First-principles data

[HSE06@PBE] HfSn3S7Se [P3m1], at 4.5 GPa: calculated E_g (direct) = 1.869 eV
[PET-OMat-S (machine-learned potential)] hexagonal ScGa₂N₃ [P6₃mc]: B_0 = 149 GPa
[PBEsol] trigonal MgGeN₂ [P3m1], +2.25% [1-100]/[0001] shear strain: E(ε) − E(0) = 1.040 meV/atom, shear stress component = 1.238 GPa
[rev-vdW-DF2] CoBN2 [P-6m2]: calculated E_g = 0.00 eV